Computed values

[transition-state theory on PBEsol] a single Cu adatom on Rh(111) under 3% of biaxial tension (remark: not checked against measurements; only a scale, as the barrier is under 3 kT): surface-diffusion hop rate per path, lowest-barrier direction, 250 °C = 1.4e+11 s⁻¹, surface-diffusion hop rate per path, lowest-barrier direction, 400 °C = 2.5e+11 s⁻¹
[DFT-r2SCAN] Al (aluminum) (Fm3̄m, cubic), Si_Al–F_Al pair (with F off-center), 108-site supercell, pair separation 3.27 Å, lattice-site separation 3.99 Å, 2 common host neighbors, F coordinated by 3 Al (remark: this method missed its lab check on indium's pairs in Cu and Ag; may include binding to the vacancy beside F): E_bind (> 0 attractive, < 0 repulsive) = 0.005 eV
[DFT-r2SCAN] Ni₂Al₃ (P3̄m1, trigonal), C_Al, Al (1a) site: point-defect relaxation volume from a 180-site supercell calculation = -7.8 Å3, shortest defect–Ni distance = 1.96 Å, off-center displacement of the C defect atom = 0.44 Å, Bader charge of the C defect atom = -0.86 e
[r²SCAN+rVV10] Ge-alloyed BaTiO₃ perovskite with 1 Ge on the Ti sublattice per 8 formula units, unstressed R3m structure (remark: not checked against measurements): ⟨Ba–X⟩ bond length = 2.818 Å, length of the shortest bond to any barium atom = 2.771 Å, Ba-site ECoN = 11.9, maximum displacement of barium atoms from their ideal sites = 0.08 Å, ⟨Ti–X⟩ bond length = 1.963 Å, length of the shortest bond to any titanium atom = 1.876 Å
[r²SCAN+rVV10] the 180° domain wall on (11-20) in wurtzite AlN, the armchair inversion boundary, at -2% biaxial strain across the polar axis (remark: not checked against measurements; small changes of the gap are unreliable): calculated band gap (of a single domain, on the supercell's k-mesh) = 5.26 eV, calculated band gap (with the walls, on the supercell's k-mesh) = 5.17 eV, E_VBM − E_VBM(single domain) = 0.08 eV, conduction band minimum relative to that of a single domain = -0.01 eV
[DFT-PBEsol] wurtzite-structure GaN with 33.3% of its cation sites occupied by Lu, (0001) thin film under +3% biaxial strain, one quasirandom Ga₃₂Lu₁₆N₄₈ supercell (remark: not checked against measurements): thickness-mode electromechanical coupling coefficient kt² = 20.6 %
[CCSD(T)//PBE0-D3(BJ)] gas-phase reaction In(OiPr) → In(OH) + propene (remark: not checked against measurements): enthalpy of reaction at 298 K = 55.3 kJ/mol
[DFT-r2SCAN] a-SiOₓ with x = 1.5 and one extra K atom, q = +1, average of the lowest-energy sites of the cells (remark: this method missed its lab check; the glass is a bond-switching model): minimum interatomic distance to K = 2.78 Å
[DD-RSH-CAM] GaP (gallium(III) phosphide), Coᵢ (remark: a lower state may be missing; less sure for a partly filled d or f shell; this method missed its lab check): E(2+/1+) - E_VBM = 0.50 eV, E_CBM - E(2+/1+) = 1.81 eV
[PBEsol ΔSCF on r²SCAN+rVV10 geometries] Ru(0001) (clean surface), Cl atom (bonded to 3 Ru of the surface; one of 3 alike) of reacted PCl3 (split into P (on Ru) and 3 × Cl (on Ru)), adsorbate coverage of 0.99 per nm² (remark: not checked against measurements; other products may be lower): Cl 2p3/2 core-level shift (CLS) from Cl bound to P in gas-phase PCl₃ after conversion to the vacuum scale by adding the adsorbate-free surface's work function = -2.28 eV
[r²SCAN+rVV10] ZrCp(NMe2)3 adsorbed on bare rutile TiO2(110), coverage 0.87 × 10¹⁴ cm⁻², molecular state (remark: at best metastable, as a reacted form is lower in r2SCAN+rVV10): surface distortion energy = 1.31 eV, ΔE_def of the adsorbate = 1.12 eV, interaction energy between the distorted adsorbate and distorted surface = -3.92 eV, non-local van der Waals contribution to the adsorption energy = -0.90 eV
[r²SCAN + dilute-defect thermodynamics] Zr₄Al₃ (P6/mmm, hexagonal), Zrᵢ, displacing one Al atom from its lattice site (remark: not checked against measurements): effective defect formation energy in the stoichiometric compound at low temperature = 5.03 eV
[HSE06 on r²SCAN geometries] low-density a-InGaZnO₄ model with ρ = 5.53 g·cm⁻³, O atom (bonded to 2 Ga and 1 Zn; 3.22 Å from the defect) at interstitial H (charge -1; as H on metal; nearest metals In at 1.8 Å, In at 2.3 Å, Ga at 3.2 Å, Zn at 3.5 Å and Ga at 3.5 Å) (remark: such values missed their lab check; a learned potential made the glass; usually not the lowest form at this charge): ¹⁷O NMR quadrupolar coupling parameter C_Q = 5.33 MHz
[DFT-HSE06] substitutional F on the O site in amorphous In-Zn-O (In:Zn = 5:1), O site, original bond lengths 2.07 Å (Zn) and 2.16, 2.19, 2.33 Å (In) (remark: a learned potential made the glass; not checked against measurements; one site in one model; includes a lasting rearrangement of the glass): E_CBM - E(1+/1-) = -1.17 eV
[r²SCAN on r²SCAN+rVV10 geometries] amorphous carbon-doped silicon oxide (SiCOH) with a methyl/Si molar ratio of one third (represented by Si₃₀C₁₀O₅₅H₃₀), reaction Si-O + HF → Si-F + H-O of one molecule with one Si-O bond, attack on Si bonded to 3 O and 1 C, cleaving one 1.64 Å bond to O that bridges 2 Si at 124°, site chosen for low TS energy (remark: barely checked against measurements; the glass is a bond-switching model; probably about 0.2 eV too low, to judge by coupled cluster on molecules): relative TS energy ΔETS (w.r.t. the gas-phase reactant and guest-free glass) = 0.64 eV, Ea (from the molecule's lowest state next to the bond) = 0.95 eV
[DFT-HSE06] As dangling bond with one As, one Ga and one In back-bond near the Al₂O₃/As-terminated In₀.₅Ga₀.₅As(001) interface, 1.3 Å into the In0.5Ga0.5As from interface 1, the upper As-terminated (001) face of In0.5Ga0.5As against Al2O3, total charge 0, reaction: As• + H2O → As-OH + H (remark: one path at one site in one model; the released atom ends up bonded, not free; an end point may not be fully relaxed; may include a change elsewhere in the stack; the path dips below its start; not checked against measurements): energy of the final state relative to the initial state = 1.24 eV
[DFT-HSE06] α-quartz SiO2 (P3221), C on O's site next to interstitial F, charge 0, spin 1/2, about C1 symmetry, nucleus: O with 2 Si at 1.61 Å, 2.77 Å from the atom with the most spin: p-projected spin magnetization within the atom's PAW sphere = 0.011 electrons
[r²SCAN + one-dimensional multiphonon theory with HSE06 coupling] monoclinic hafnia, Zr_Hf-V_O complex, 3-coordinate O site, mean O–Hf bond length 2.08 Å, spin-only moments 1 μB (charge +1) and 0 μB (charge 0), charge 0 in a higher-lying local minimum (remark: other routes probably dominate; such values missed their lab check badly, and real capture can be far faster): electron capture cross-section σn at room temperature via direct multiphonon emission, defect charge q = +1 before capture = 9e-16 cm²
[r²SCAN+rVV10] borophosphosilicate glass with a 3:2:14 molar ratio of boron to phosphorus to silicon (model composition Si₂₈B₆P₄O₇₅), reaction P-O + H2O → P-OH + H-O of one molecule with one P-O bond, one site chosen for a low-lying TS, bond length 1.58 Å, attacked P neighbors: 4 O, leaving O neighbors: 1 P + 1 Si, P–O–Si angle: 131° (remark: the glass is a bond-switching model; other bonds change too; the highest of 3 saddles; the H passes by way of another atom; rough, as the saddle's unstable mode wasn't resolved; a higher saddle may lie on the way): ZPE correction to the barrier measured from the separated reactants (free gas and empty glass) = 0.09 eV
[DFT-r2SCAN] oxygen vacancy in Ru(0001)/a-HfO₂/Ru(0001) stack, in the a-HfO₂ dielectric, 5.5 Å from the terminating plane of the electrode at interface 1, first shell of 3 Hf, density per area 10.5×10¹³ cm⁻² (remark: one site in one model; the defect moves or rebonds away from this site; includes another atom's leaving its site): equilibrium defect charge state at the electrode's Fermi level = 2 e, Bader electrons gained by the electrode from the defect = 0.78, shortest distance across the vacancy, Hf-Hf = 3.63 Å
[scalar-relativistic PBE0] an isolated pair of neutral Zr and Sn atoms, lowest electronic state found, classical scattering by the repulsive part of the potential, by centre-of-mass energy (remark: not checked against measurements): diffusion cross section at 100 eV = 5.35 Å², diffusion cross section at 300 eV = 3.33 Å², diffusion cross section at 1000 eV = 1.85 Å², diffusion cross section at 3000 eV = 0.994 Å²
[rev-vdW-DF2] atomic O adsorbate on the Al-terminated Al₃Ti (110) facet, oxygen coverage of 1.4 nm⁻², most stable position: height of O relative to the top atomic plane of the clean surface = 0.54 Å, r(O–nearest Al) = 1.79 Å, r(O–nearest Ti) = 2.13 Å, QTAIM charge of O = -1.59 e
[PBE0-D3(BJ)//ωB97X-D3(BJ)] the gas-phase dissociative electron attachment e⁻ + Al(SiMe3)Cl2 → Al(SiMe3)Cl + Cl⁻ (remark: not checked against measurements): minimum energy thermochemically required for the reaction at 0 K = 1.37 eV
[transition-state theory on CCSD(T)//PBE0-D3(BJ)] gas-phase reaction SnH3(OMe) → SnH4 + HCHO (remark: not checked against measurements): log10[k∞(200 °C)/s⁻¹] = -13.0, log10[k∞(300 °C)/s⁻¹] = -8.5, log10[k∞(400 °C)/s⁻¹] = -5.3
[PBE0-D3(BJ)//ωB97X-D3(BJ)] gas-phase dissociative electron attachment e⁻ + GaMe(NH3) → Ga(NH3)⁻ (as loosely held pieces) + CH3 (remark: not checked against measurements): minimum energy thermochemically required for the reaction at 0 K = 2.38 eV
[scalar-relativistic Hartree-Fock] free pair of neutral krypton and hafnium atoms, lowest-energy state found, zero impact parameter, as a function of c.m. collision energy (remark: not checked against measurements; lacks spin-orbit coupling, which matters here): r_min at 1 eV = 2.715 Å, r_min at 3 eV = 2.253 Å, r_min at 10 eV = 1.863 Å, r_min at 30 eV = 1.536 Å, r_min at 100 eV = 1.201 Å
[B2GP-PLYP-D3(BJ)//ωB97X-D3(BJ)] gas-phase dissociative electron attachment e⁻ + ZrCl2(NMe2)2 → ZrCl2(NMe2) + NMe2⁻ (remark: not checked against measurements): minimum energy thermochemically required for the reaction at 0 K = 3.46 eV
[ωB97M-V//ωB97X-D3(BJ)] the gas-phase dissociation GeF(NH2)⁻ → Ge(NH2) + F⁻ (remark: not checked against measurements): dissociation energy at 0 K = 2.27 eV
[r²SCAN+rVV10] Ge(100)-(2×1), with one H on each dimer atom, etch step (*Ge)2(*GeH)GeH + CF2(g) → (*Ge)(*GeH)GeH-CF2-*Ge (CF2 inserting into the Ge-Ge back bond), 1.28 nm² cell (remark: this method missed its lab check on barriers): ΔE‡ relative to the adsorbed reactants = 0.40 eV, ETS (relative to separated reactants) = 0.18 eV, reverse barrier = 1.70 eV, overall energy barrier (largest rise from any state to a later one) = 0.40 eV
[DFT (LDA)] polar orthorhombic (Pca21) ZrO₂ with Y on 3.12% of the cation sites and V on 3.12% of the cation sites, zero stress, one Zr₃₀YVO₆₄ special quasirandom structure (SQS) (remark: not checked against measurements): mean high-frequency relative permittivity = 5.60
[DFT-r2SCAN] 4H-SiC (P63mc), B on Si's site next to B on Si's site, 4H polytype, charge 0, on the Si site with 4 C at 1.89 to 1.90 Å, atom: C with 1 B at 1.60 Å and 2 Si at 1.90 to 1.91 Å, 1.6 Å from the defect: ground-state Bader charge of C = -1.91 e
[DFT-PBEsol] CoSi₂ (cobalt disilicide) (Fm3̄m, cubic), Fᵢ (remark: not checked against measurements): defect formation energy relative to the lowest-energy F site at the Co-rich limit where a native defect becomes spontaneous = 1.00 eV, defect formation energy relative to the lowest-energy F site at the Si-rich limit where a native defect becomes spontaneous = 1.86 eV, E_f − E_f,min for F sites at mid-range chemical potentials = 1.43 eV